Calculated properties

r2SCAN+rVV10 with HSE06 band edges gives a Ca2Si (011) [Pnma]/BaF2 (110) [Fm-3m] junction a valence-band offset (Ca2Si minus BaF2) of 7.35 eV and a conduction-band offset (Ca2Si minus BaF2) of -0.804 eV.
HSE06 with r2SCAN's spin-orbit shift predicts that MoSi2N4 on BiTeCl has a calculated band gap of MoSi2N4 of 2.40 eV.
r2SCAN+rVV10 with HSE06 band edges predicts that a TaMoN (001) [P4/nmm] contact to OsSb2 (101) [Pnnm] (remark: this method failed a lab check: a barrier's change between two metals on one substrate) has a Schottky barrier to the conduction band of 0.725 eV and a Schottky barrier to the valence band of 0.160 eV.
r2SCAN+rVV10 with HSE06 band edges predicts that the Ni (111)–single-layer phosphorene interface (remark: the sheet didn't stay whole; this method failed a lab check: a barrier's change between two contacts, against spectra) has a Schottky barrier to the conduction band of 0.551 eV and a Schottky barrier to the valence band of 0.966 eV.
r2SCAN+rVV10 with HSE06 band edges predicts that a Rb2ZnCl4 (010) [Pnma]/Sr3BiN (110) [Pm-3m] junction has a valence-band offset (Rb2ZnCl4 minus Sr3BiN) of -5.28 eV and a conduction-band offset (Rb2ZnCl4 minus Sr3BiN) of -0.0463 eV.
r2SCAN+rVV10 gives BaSnO3 (100) [Pm-3m] covered by MgSiAs2 (101) [I-42d], fit 3 an ideal work of separation of 1.53 J/m^2, a minimum distance across the interface d_min of 2.08 Å and an interfacial dipole energy of 0.787 eV.
r2SCAN+rVV10 with HSE06 band edges predicts that a CdSe (110) [F-43m]/HfO2 (110) [Pca2_1] junction has a valence-band offset (CdSe minus HfO2) of 2.01 eV and a conduction-band offset (CdSe minus HfO2) of -2.64 eV.
HSE06 + SOC gives the junction between AlSb and Hg0.0625Zn0.9375Te on a (110) AlSb substrate (remark: this method failed a lab check: barrier for electrons) a conduction-band offset (Hg0.0625Zn0.9375Te minus AlSb) of -0.180 eV.
r2SCAN+rVV10 predicts that GeO2 (100) [P4_2/mnm] covered by Ni (110) [Fm-3m] has a minimum distance across the interface d_min of 1.89 Å and an interfacial dipole energy of -2.29 eV.
DD-r2SCANH with spin-orbit coupling gives CuBe2GaS4 [I-4] a calculated band gap of 3.73 eV.
r2SCAN+rVV10 predicts that Bi12GeO20 (100) [I23] covered by HgI2 (001) [P4_2/nmc] has an ideal work of separation of 0.258 J/m^2, a minimum distance across the interface d_min of 3.35 Å and an interfacial dipole energy of -0.246 eV.
r2SCAN+rVV10 gives Cu (100) [Fm-3m] covered by Ra (100) [Im-3m] an ideal work of separation of 1.31 J/m^2, a minimum distance across the interface d_min of 2.88 Å and a Φ(Ra) − Φ(Cu) of -2.23 eV.